Simulation summary

We ran HSE on the (11-20) surface of MgTi3O6 [R-3] (7.7 Å film) and found that its calculated lowest direct band-gap energy E<sub>dir</sub> is 1.014 eV. We ran r2SCAN+D3(BJ)-ATM on LuYO<sub>4</sub> [Cm] (remark: doubtful) and found that its electron effective mass is 4.34 m0. We ran HISS on the CuMnBiSe<sub>3</sub>(010) surface [P2<sub>1</sub>/m] (3.9 Å film) (remark: not the ground state; doubtful: it includes the strain energy of another functional's geometry) and found that its specific surface energy is 0.2 J m-2. When the (100) surface of BaFeSi3 [I4mm] (10.6 Å film) is calculated with GGA-PBEsol, the density of states within about 0.2 eV of the Fermi energy is 0.751 states/eV per atom, the spin polarisation near the Fermi level is -29.86 % and the largest local magnetic moment (spin contribution) is 2.104 Bohr magnetons. When ordered Co<sub>3</sub>Ga<sub>2</sub>Sn<sub>1.5</sub>Ge<sub>0.5</sub> [C2] is calculated with HSE, the calculated energy band gap is 0.0 eV. We ran HISS on the (110) surface of MgRuNiGa [F-43m] (6.3 Å film) and found that its work function is 4.4 eV. We ran r2SCAN+rVV10 on Mo<sub>2</sub>TiSe<sub>3</sub>Te<sub>3</sub> [Cm] and found that its average bond length from Mo to its 8 closest atoms is 2.704 Å. We ran WC on a (10-10) slab of YZn<sub>2</sub>Ga (about 7 Å thick (on the ordered crystal's own axes)) and found that its work function is 3.2 eV. We ran r²SCAN on Ta<sub>3</sub>Zr<sub>3</sub>GaBi<sub>2</sub> [P-62m] (remark: doubtful: the cell's symmetry or starting geometry may have kept it from a lower structure) and found that its V/N is 21 Å3/atom. We ran GGA-PBEsol on the Ti<sub>6</sub>Sn<sub>2</sub>O(111) surface [Fm-3m] (9.5 Å film) and found that its specific surface energy is 1.8 J m-2. We ran optB88-vdW on a (110) slab of Ca<sub>2</sub>Pd<sub>3</sub> (about 9 Å thick) and found that its density of states within about 0.2 eV of the Fermi energy is 0.438 states/eV per atom. When Pt<sub>3</sub>S<sub>4</sub>Te<sub>2</sub> [C2/m] is calculated with rVV10, the density of states within about 0.4 eV of the Fermi energy is 0.277 states/eV per atom.